Computed values

crystal; space group; case; theory; remark; result
ZrWRe₂N₆; Amm2; -; DFT-r2SCAN; -; "ρ 10.55 g/cm^3; energy relative to competing phases -123 meV per atom; cohesive energy Ec 6.47 eV/atom"
SrW₂O₆; C2/m; -; r2SCAN+U; without LO-TO splitting; highest phonon wavenumber at q = 0 (without LO–TO splitting) 765 cm-1
CaO₂ (calcium peroxide); C2/c; (10-1) surface; DFT-r2SCAN; -; ionization energy 5.01 eV
Hf4CN3; P4/mmm; -; DFT-PBEsol; -; "G 182 GPa; elastic modulus 447 GPa"
CaLuHf₂N₄(110); Imma; -; DFT-r2SCAN; -; work function 1.71 eV
Mg2Be4CO4; I4/mmm; -; DFT-r2SCAN; -; heat of formation -1.99 eV/atom
V₂CrFe; Fm-3m; -; DFT-PBEsol; -; net magnetic moment μ 0.00 μB per atom
NiPtSe2Br2; P-3m1; (01-14) surface; r2SCAN+rVV10; -; surface energy γ 0.56 J/m^2